Calculated properties

MS-B86bl gives Ni4Y2Ge2SbAs in Amm2 a formation energy of -0.75 eV per atom. r²SCAN gives Be2MgTe3 in Cc a density of 4.520 g/cm³, a mean distance to the nearest neighbour of 2.506 Å, a lattice constant a of 7.248 Å, a lattice constant b of 12.66 Å, a lattice constant c of 7.186 Å and a β of the conventional cell of 108.6 °. PBEsol predicts that HgPb4Se2Te3 in R3m has a hole mass (harmonic mean over directions) of 0.536 m_e. r²SCAN gives Tl2LaKI6 in R3 a lowest optical phonon at the zone centre (negative if imaginary) of 22.83 cm⁻¹, a mean electronic relative permittivity of 3.703, a long-wavelength refractive index (mean over directions) of 1.924 and a birefringence (extraordinary less ordinary index) of -0.027. HSE06 predicts that InB4P4Sb in I-4 (on the lattice of GaB4P4Sb) has a calculated smallest direct gap of 2.178 eV. PBEsol predicts that PtPbS3Se in C2/m has a formation energy of -0.24 eV per atom. HSE06 gives Rb4I3BrF4 in Amm2 a calculated band gap of 2.65 eV. PET-OMat-S (machine-learned potential) predicts that Ba2PI in P-3m1 (remark: without LO-TO splitting) has a highest zone-center phonon frequency of 215 cm⁻¹. HSEsol predicts that RhNbTaTi in F-43m (in the TiTaMoRh lattice) has a calculated band gap of 0.00 eV. LDA predicts that WPd3 in Fmmm has a density of states within about 0.4 eV of the Fermi level of 0.658 states/eV per atom. WC predicts that SnSiGe2 in P-4m2 (-1.5% biaxial strain parallel to (001)) (remark: doubtful: the gap is so narrow that the bands may be crossed or inverted) has a calculated band gap of 0.03 eV. PET-OMAD-S (machine-learned potential) predicts that GaAlNa2S4 in I-4 has a formation energy of -1.09 eV per atom. HSE06 predicts that NaK2H2F in Cm (+1.2% biaxial strain parallel to (001)) has a calculated smallest direct gap of 4.546 eV. HSE06 gives kesterite CZTS a calculated smallest direct gap of 1.308 eV. G0W0+BSE gives scandium aluminate (ScAlO3) in Pm-3m a refractive index at 589 nm with excitons of 2.418. rev-vdW-DF2 predicts that YCu3Ge in P4mm has a volume of 16.6 Å³ per atom.